Within r²SCAN, the Ni₆BP₂ (10-10) surface (space group P-62m, #189) is found to have a ΔE_ads of undissociated H₂O at the r²SCAN level of -0.55 eV. Within r²SCAN, the V₄C₃S₂ (0001) surface (space group P-3m1, #164) is found to have a ΔE_ads of undissociated H₂O at the r²SCAN level of -0.10 eV. the Co₂Ga₃ (01-11) surface (space group P-3m1, #164) was studied in r²SCAN, where its ΔE_ads of undissociated H₂O at the r²SCAN level equals -0.39 eV. Within r²SCAN, the Bi₄SeS₂ (0001) surface (space group R-3m, #166) is found to have a ΔE_ads of undissociated H₂O at the r²SCAN level of -0.21 eV. Within r²SCAN, the WIr (010) surface (space group Pnma, #62) is found to have a ΔE_ads of undissociated H₂O at the r²SCAN level of -0.85 eV. Within r²SCAN, the TaW₂Pd (001) surface (space group P4/nmm, #129) is found to have a ΔE_ads of undissociated H₂O at the r²SCAN level of -0.48 eV. the Ti₂TaAu₂N₂ (0001) surface (space group P6₃/mmc, #194) was studied in r²SCAN, where its ΔE_ads of undissociated H₂O at the r²SCAN level equals -0.26 eV. Within r²SCAN, the In₄SnBi₄ (301) surface (space group I4/m, #87) is found to have a ΔE_ads of undissociated H₂O at the r²SCAN level of -0.16 eV. the BiZn₆InSn₄O₆ (100) surface (space group Cm, #8) was studied in r²SCAN, where its ΔE_ads of undissociated H₂O at the r²SCAN level equals -0.16 eV. Within r²SCAN, the GaHf₃N₂ (10-10) surface (space group P6₃/mmc, #194) is found to have a ΔE_ads of undissociated H₂O at the r²SCAN level of -0.89 eV. the Li₃Ni₂Zn₈ (110) surface (space group I-43m, #217) was studied in r²SCAN, where its ΔE_ads of undissociated H₂O at the r²SCAN level equals -0.69 eV. the Hf₁₂Re₃Os₆Ag₅ (100) surface (space group Cmmm, #65) was studied in r²SCAN, where its ΔE_ads of undissociated H₂O at the r²SCAN level equals -0.28 eV. Within r²SCAN, the (001) surface of NaGaSi (space group P4/nmm) is found to have a ΔE_ads of undissociated H₂O at the r²SCAN level of -0.54 eV. The (113) surface of LiPt2Cu3 (space group Pmmm) was studied in r²SCAN, where its ΔE_ads of undissociated H₂O at the r²SCAN level equals -0.63 eV. Within r²SCAN, the NbO-type tungsten mononitride (100) surface is found to have a ΔE_ads of undissociated H₂O at the r²SCAN level of -0.98 eV. Within r²SCAN, the Ir₂Au₄Be₃ (001) surface (space group I4/mmm, #139) is found to have a ΔE_ads of undissociated H₂O at the r²SCAN level of -0.23 eV. Within r²SCAN, the (0001) surface of Ti3Au2N2 (space group R-3m) is found to have a ΔE_ads of undissociated H₂O at the r²SCAN level of -0.28 eV. Within r²SCAN, the (130) surface of Ti2GeSi3 (space group C2) is found to have a ΔE_ads of undissociated H₂O at the r²SCAN level of -1.12 eV. Within r²SCAN, the Pt₈Al (301) surface (space group I4/mmm, #139) is found to have a ΔE_ads of undissociated H₂O at the r²SCAN level of -0.78 eV. Within r²SCAN, the (001) surface of Sc6Rh8Pb3 (space group P4/mmm) is found to have a ΔE_ads of undissociated H₂O at the r²SCAN level of -0.11 eV. the TiTaAuB (010) surface (space group Cmcm, #63) was studied in r²SCAN, where its ΔE_ads of undissociated H₂O at the r²SCAN level equals -0.28 eV. The (001) surface of WMo7Re (space group C2/m) was studied in r²SCAN, where its ΔE_ads of undissociated H₂O at the r²SCAN level equals -0.57 eV. the TaW₂Pt (001) surface (space group P4/nmm, #129) was studied in r²SCAN, where its ΔE_ads of undissociated H₂O at the r²SCAN level equals -0.57 eV. the Ta₇Nb₂Au₄C₆ (001) surface (space group P2/m, #10) was studied in r²SCAN, where its ΔE_ads of undissociated H₂O at the r²SCAN level equals -0.28 eV.